r2SCAN meta-GGA predicts that InGa2AlSb4 (space group #25) (-2.4% (001) biaxial strain) has a longest distance from Ga to its first shell of neighbours of 2.651 Å and a strain normal to the (001) plane of 2.197 %.